Computed values

We ran DFT-r2SCAN on K2Ir4BP3 (P4mm) and found that its formation energy is -0.6 eV per atom.
We ran r2SCAN+D4 on tetragonal CI4 (I-42m) and found that its formation energy is 0.5 eV per atom.
We ran DFT-r2SCAN on rhombohedral ScGa3O6 (R3) and found that its formation energy is -2.5 eV per atom.
We ran DFT-r2SCAN on tetragonal ScCuSi (P4/nmm) and found that its formation energy is -0.7 eV per atom.